Simulation summary

Task: estimate the r2SCAN+rVV10 result for Cs3TaSe4 (space group Pnma).
Answer: mean atomic volume 38.8 Å³ per atom

Q: What does r2SCAN give for GeLaO6Sb (space group P312, no. 149)?
A: The ΔEf is -2.36 eV atom⁻¹.

Task: estimate the PBEsol result for HfO2: monoclinic HfO2 with 3 C, 1 F and 1 H added, and 3 O removed, in charge state +2, structure 98a513.
Answer: energy difference ΔE with respect to the starting configuration 0.02 eV

Task: estimate the HSE (32% exact exchange) result for the Se center in Al48N48 at +1.25% lattice strain.
Answer: mixing energy with respect to the strain-free binaries 0 meV per cation

Task: estimate the HSE06 result for CsSbSe2 (space group P21/c).
Answer: theoretical electronic band gap 1.92 eV

Task: estimate the HSE06+D3 result for GaOCl (space group P4/nmm).
Answer: mean atomic volume 15.0 Å³ per atom

Task: estimate the r2SCAN result for Mg2Sc (space group P63/mmc, no. 194).
Answer: mean atomic volume 23.3 Å³ per atom

Q: What does r2SCAN+D4 give for PtSSe (space group P3m1, no. 156)?
A: The net magnetization is 0.00 μ_B/atom.

Q: What does HSE06, with the vacuum from r2SCAN+rVV10 give for the (110) surface of half-Heusler ZrIrAs (space group F-43m)?
A: The ionization potential from the HSE06 hybrid functional is 4.20 eV and the E_vac − EC (HSE06) is 3.06 eV.

Task: estimate the RPBE against the same mixture result for NO4PSr3 (space group Fmm2, no. 42) (compare: mixture).
Answer: E_RPBE(compound) − E_RPBE(competing-phase mixture) 35 meV atom⁻¹

Q: What does a learned potential, harmonic, on a structure that the potential relaxed and DFT didn't give for Br6K3Sc (space group R-3, no. 148)?
A: The frequency of the softest zone-centre optic mode with a machine-learning interatomic potential (negative when imaginary) is 39 cm-1, the ω_max(Γ) (MLIP, no LO-TO splitting) is 248 cm-1, the lowest vibrational wavenumber among modes that double the unit cell (machine-learned force field, negative when imaginary) is 7 cm-1, the wavenumber of the largest imaginary mode from a machine-learned force field (written as negative, 0 if absent) is 0 cm-1, the maximum phonon frequency (machine-learning potential) is 291 cm-1 and the average phonon frequency from a machine-learning interatomic potential is 107 cm-1.

Q: What does r2SCAN give for Si7P6S2 (space group Immm)?
A: The density is 2.03 g/cm³, the decomposition energy ΔEd (compound minus competing phases) is 36 meV atom⁻¹ and the E_coh is 4.19 eV atom⁻¹.

Experimentally, NdO4P (monazite, P21/c) has a density of 5.43 g/cm³ (natural mineral, calculated from cell).
Q: What does r2SCAN give for xenotime-type NdO4P?
A: The density is 5.05 g/cm³ and the decomposition energy ΔEd (compound minus competing phases) is 19 meV atom⁻¹.

Task: estimate the r2SCAN result for F7SnY (space group P21/c, no. 14).
Answer: density 4.32 g/cm³, decomposition energy ΔEd (compound minus competing phases) -67 meV atom⁻¹ and E_coh 5.02 eV atom⁻¹

Task: estimate the r2SCAN result for CLuRu3 (space group Pm-3m, no. 221).
Answer: theoretical electronic band gap 0.00 eV

Task: estimate the r2SCAN result for matlockite-type BrCaF.
Answer: ΔEf -3.30 eV atom⁻¹